Calculated properties

formula	system	theory	remark	conversion reaction energy [eV]
amorphous SiO2 with 1.4 free OH per nm²	reaction Si* + NbF5(g) → [1 Nb in Si's place, with 1 F adsorbed]* + SiF4(g) at a top Si atom (originally bonded to 4 O), 1.45 nm² cell	r2SCAN+rVV10	not checked against measurements; a state may be metastable; another Si also takes a fifth neighbour, which the equation doesn't show; one patch of a glass that a learned potential made; the site is in a strained three-membered ring; the surface is metastable, as it has a lower form	-1.21
CaO(100) at zero adsorbate coverage	reaction Ca* + SiF4(g) → [1 Si in Ca's place, with 2 F adsorbed]* + CaF2(g) at a top Ca atom (originally bonded to 5 O), surface unit cell of 1.37 nm²	rev-vdW-DF2//r2SCAN+rVV10	not checked against measurements	0.39